Q: What does r2SCAN meta-GGA give for a Ga atom (bonded to 4 O; 3.33 Å from the defect) at interstitial H (charge +1; as a hydroxyl; nearest metals Zn at 2.4 Å, Zn at 2.5 Å, In at 2.6 Å, In at 2.8 Å and Ga at 3.3 Å) in InGaZnO4 quenched into the amorphous state at 3 K ps⁻¹ (remark: such values missed their lab check; a learned potential made the glass)?
A: The quadrupole coupling C_Q of ⁷¹Ga is 22.0 MHz and the field-gradient asymmetry η is 0.31.

Task: estimate the r2SCAN meta-GGA result for Lu-doped wurtzite AlN with Lu on 33.3% of cation sites ((0001) film, +2% biaxial strain, one Al32Lu16N48 SQS) (remark: the same calculation in r2SCAN+rVV10 missed its lab check).
Answer: optical permittivity perpendicular to c 5.01 and optical permittivity along c 5.21

Task: estimate the ωB97M-V//ωB97X-D3(BJ) result for the gas-phase dissociative ionization e⁻ + CH2=C=O → CHCO⁺ + H + 2 e⁻ (parent molecule: ketene).
Answer: thermochemical threshold energy at 0 K 14.32 eV

Task: estimate the r2SCAN+rVV10 result for acetic acid adsorbed on Ru(0001), with a full layer of H in fcc hollows (adsorbed without dissociation, 0.99/nm²).
Answer: net Bader charge on the adsorbate -0.02 e and work function change on adsorption -0.24 eV